DFT results

| compound | symmetry | system | method | d(N–Ti) at the defect [Å] |
|---|---|---|---|---|
| beta-Ga2O3 | C2/m | N on O's site next to Ti on Ga's site, charge 0, at a 3-fold site of O and a 6-fold site of Ga, Cs symmetry | RPBE at r2SCAN's lattice | 1.796 |